Calculated properties

BePt5Si2 (P4/nmm, No. 129) by DFT (r2SCAN) => pressure derivative of the highest zone-centre vibrational frequency 3.82 cm⁻¹ per GPa, mode Grüneisen parameter of the highest-frequency zone-center phonon 1.74, pressure coefficient of the highest-frequency Raman mode 3.39 cm⁻¹ per GPa, smallest zone-centre mode Grüneisen parameter γ_i (ω > 50 cm⁻¹) 1.40, bulk modulus from hydrostatic compression 223 GPa, maximum phonon frequency ω_max at the Gamma point (no NAC) 491 cm-1
IrNiSi (Pnma, No. 62) by DFT (r2SCAN) => pressure derivative of the highest zone-centre vibrational frequency 2.63 cm⁻¹ per GPa, mode Grüneisen parameter of the highest-frequency zone-center phonon 1.72, pressure coefficient of the highest-frequency Raman mode 2.58 cm⁻¹ per GPa, smallest zone-centre mode Grüneisen parameter γ_i (ω > 50 cm⁻¹) 1.69, bulk modulus from hydrostatic compression 269 GPa, maximum phonon frequency ω_max at the Gamma point (no NAC) 411 cm-1